Simulation summary

rMS-RPBEl predicts that WMg2O5 (Cmcm) has a hole mass (harmonic mean over directions) of 1.891 m_e.

MGGAC gives Al3AgAs2Te2 (P-4m2) a hole mass (harmonic mean over directions) of 0.743 m_e.

r²SCAN predicts that AuBa2P (R3m) (remark: doubtful) has a hole mass (harmonic mean over directions) of 4.606 m_e.

OFR2 gives Sc2Mg2N2SO (I4/mmm) a hole mass (harmonic mean over directions) of 0.349 m_e.